* SnPI (space group Cm): r2SCAN meta-GGA E_f -0.08 eV per atom
* AuNa3 (space group Fm-3m): DFT (PBEsol) lowest optical phonon frequency at Γ (imaginary shown as negative) 72.10 1/cm
* CuBa2HgO4 (space group P4/mmm), +3% biaxial strain in the (001) plane, other dimensions held: DFT-LDA (remark: without LO-TO splitting) highest optical phonon frequency at Γ 616 1/cm
* Ni3Pt3FeCo (space group P-4m2): DFT (PBEsol) total magnetic moment per atom 1.04 μB per atom
* Zn2SSe (space group R3m): HSE06@PBE calculated smallest direct gap 2.590 eV
* Ru3Rh (space group Pm-3m), +3% biaxial strain in the (110) plane: PBEsol+SOC DOS near E_F (about ±0.2 eV) 1.036 states/eV per atom, average Fermi velocity 5.681 10⁵ m/s
* Zn4Se3Te (space group Cm): DFT-LDA effective mass of electrons 0.09 m0
* Al6CuPt2 (space group I4/mmm), -0.75% biaxial strain in the (001) plane: MACE-MPA-0 (machine-learned potential) (remark: without LO-TO splitting) highest optical phonon frequency at Γ 304 1/cm